First-principles data

r²SCAN+rVV10 run on PS2F (Pnna) finished: rigidity modulus = 9.2 GPa, Young modulus = 23.6 GPa, negative ratio of transverse to axial strain = 0.28, theoretical density = 2.24 g/cm³, inverse volume compressibility = 12.2 GPa, universal elastic anisotropy (AU) = 11
r2SCAN run on Ba3ScRu2O9 (P-3m1) finished: stiffness matrix element C11 = 299 GPa, stiffness matrix element C12 = 100 GPa, stiffness matrix element C13 = 103 GPa, stiffness matrix element C33 = 293 GPa, stiffness matrix element C44 = 102 GPa, stiffness matrix element C14 = -6.2 GPa
r2SCAN run on V4CoAuC2 (P-6m2) finished: average Bader volume per V atom = 9.2 Å3, average Bader volume per Co atom = 15.9 Å3, average Bader volume per Au atom = 20.1 Å3, average Bader volume per C atom = 10.3 Å3
r2SCAN run on Ba2Pd3Au (R-3m) finished: DOS at the Fermi level = 0.57 per eV per atom